Computed values

single gas-phase pair of neutral Na and Re atoms, lowest electronic state found, unrestricted calculation by scalar-relativistic CCSD(T) (remark: unlike r2SCAN's) → net number of unpaired spins (2.6 Å apart) 6
single gas-phase pair of neutral Pt and Pb atoms, lowest electronic state found, unrestricted calculation by scalar-relativistic ωB97M-V (remark: unlike r2SCAN's) → net number of unpaired spins (0.5 Å apart) 2